Within B2GP-PLYP-D3(BJ)//ωB97X-D3(BJ), the gas-phase dissociation IrCp(SMe2) → Ir(SMe2) + Cp (remark: not checked against measurements; a ground state's spin is unsure) is found to have a 0 K bond dissociation energy of 3.75 eV.